Computed values

crystal & case & theory & shortest Pd-Cu distance from the solute [Å] & Bader charge of the Pd solute [e] & Voronoi volume of the Pd solute [Å³] \\
\hline
Pd segregated at the Σ3 (111)[1$\bar{1}$0] symmetric tilt grain boundary in fcc Cu & solute at its minimum-energy site, area per solute 0.66 nm² & DFT-r2SCAN & 2.57 & -0.41 & 12.0 \\